Simulation summary

Formula; Space group; Case; Method; Remark; Result; experimental value
GaO; P41212; -; r2SCAN meta-GGA; -; V/N 16 Å^3/atom; -
SrCaSCl2; P2/m, #10; -; HSE06+D3(BJ); -; V/N 27 Å^3/atom; -
La5Si2O12; C2/m, #12; -; MACE-MPA-0 (machine-learned potential); -; "Voigt–Reuss–Hill shear modulus 47.91 GPa; Young's modulus E in the Hill approximation 127.8 GPa; Hill-averaged Poisson ratio 0.334; aggregate compressional wave velocity V_P 5.829 km s⁻¹; polycrystalline transverse sound velocity 2.909 km s⁻¹; Debye temperature from elastic wave velocities 398.0 K"; -
Ga3Al2As3Sb2; Cm; Se substituting for As (next to 1 Al and 3 Ga), 1 in 9; r2SCAN meta-GGA; doubtful; energy of substitution 0.6 eV; -
CoAuSn6; R-3; (11-20) surface, 12.6 Å film; DFT (PBEsol); -; density of electronic states g(E) within roughly 0.2 eV on either side of the Fermi level 0.524 states/eV per atom; -
beta-NiMn; -; silver replacing manganese (AgMn), 1 out of 16; r²SCAN+rVV10; -; "density of electronic states g(E) within roughly 0.4 eV on either side of the Fermi level 0.437 states/eV per atom; spin polarization around the Fermi energy -28.44 %; net spin magnetic moment per cell 71.55 μB; largest atomic spin magnetic moment 3.852 μB"; -
YPb2SbO6; C2/m, #12; -; DD-r²SCANH; -; "calculated maximum bandgap in the neighbourhood of the Fermi energy 3.948 eV; calculated ε(lowest unoccupied) − ε(highest occupied) 3.948 eV"; -
Au3Ag4; Immm, #71; -; MACE-MPA-0 (machine-learned potential); -; lowest ω_opt(Γ) (< 0 if imaginary) 33.78 cm⁻¹; -
BaIrGe; P2_13, #198; -; r²SCAN-L; -; density of electronic states g(E) within roughly 0.4 eV on either side of the Fermi level 0.608 states/eV per atom; -
CuTa2O6; P-1; -; DFT (PBEsol); not the ground state; largest atomic spin magnetic moment 0.620 μB; -
Ga2NP; Cm; neutral Ga vacancy (site 1 of 4), 32-atom cell; r2SCAN meta-GGA; -; "mean radial displacement of the defect's first coordination shell (positive outward) 0.105 angstrom; max. displacement of host atoms 0.790 angstrom"; -
Ni2Cu2Al3; R3m; (11-20) surface, 4.0 Å film; AM05; doubtful: it includes the strain energy of another functional's geometry; surface energy γ 1.9 J m⁻²; -
SiAsS; -; neutral arsenic-on-sulfur antisite defect (AsS) in a sheet, supercell of 36 atoms; HSE12s; -; "calculated maximum bandgap in the neighbourhood of the Fermi energy 1.383 eV; calculated ε(lowest unoccupied) − ε(highest occupied) 1.383 eV; net spin magnetic moment per cell 1 μB; largest atomic spin magnetic moment 0.381 μB"; -
K2TiRuO6; Fm-3m, #225; neutral oxygen vacancy (VO), supercell of 40 atoms; HSE12s; -; density of electronic states g(E) within roughly 0.4 eV on either side of the Fermi level 0.283 states/eV per atom; -
tin(IV) sulfide (SnS2); I-42d, #122; -; DD-r²SCANH; -; "calculated maximum bandgap in the neighbourhood of the Fermi energy 3.549 eV; calculated ε(lowest unoccupied) − ε(highest occupied) 3.549 eV"; SnS2 (P-3m1): band gap 2.28 eV (single crystal, 300 K, indirect, XPS and IPES)
WReSSe3; Pmn2_1, #31; two-dimensional structure, 1-layer slab; rVV10; -; calculated bandgap 0.0 eV; -
RuPt12Pd3; P4/mmm; Co substituting for Pt (site 3 of 5), 1 in 24; DFT (PBEsol); -; "density of electronic states g(E) within roughly 0.4 eV on either side of the Fermi level 1.451 states/eV per atom; spin polarization around the Fermi energy -4.88 %; largest atomic spin magnetic moment 2.106 μB"; -
YInV2O8; I-4m2, #119; niobium replacing vanadium (Nb_V) (site 2 of 2), 1 out of 6; HSE06 hybrid DFT; -; "calculated maximum bandgap in the neighbourhood of the Fermi energy 4.248 eV; calculated ε(lowest unoccupied) − ε(highest occupied) 4.248 eV"; -
Cd3Zn2S5; Cm, #8; -; HSE06 hybrid DFT; -; "calculated maximum bandgap in the neighbourhood of the Fermi energy 2.328 eV; calculated ε(lowest unoccupied) − ε(highest occupied) 2.328 eV"; -
BaSrZn2; R3m; neutral Ba vacancy, 28-atom cell; optPBE-vdW; -; density of electronic states g(E) within roughly 0.4 eV on either side of the Fermi level 0.939 states/eV per atom; -
MgCdZnSe3; P3m1, #156; aluminum replacing zinc (AlZn) (site 2 of 2), 1 out of 6; HSE06 hybrid DFT; -; calculated ε(lowest unoccupied) − ε(highest occupied) 0.000 eV; -
LaScHfPt2; F222, #22; -; DFT (PBEsol); -; calculated bandgap 0.0 eV; -
HfV2SnS8; Pm, #6; -; HISS; -; largest atomic spin magnetic moment 1.109 μB; -
Ba2VS4; P2_1/m, #11; niobium replacing vanadium (Nb_V), 1 out of 4; optB88-vdW; doubtful: it includes the strain energy of another functional's geometry; energy of substitution 0.1 eV; -